Simulation summary

1. Ta substituting for Mo at the (112)[1-10] symmetric tilt grain boundary in C11b MoSi2, one solute atom per 0.82 nm²: GGA-PBEsol (remark: not checked against measurements) segregation energy from a substitutional site in bulk MoSi2 (negative if bound) (most stable site) -0.70 eV